{"formula": "A15 chromium metal", "case": "partner: Zn(0001), face: (1 0 0)", "xc": "GGA-PBEsol", "W_ad on Zn(0001) (PBEsol) [J/m2]": 3.39, "ratio of work of adhesion to work of cohesion for the interface with Zn(0001) (DFT-PBEsol)": 3.51}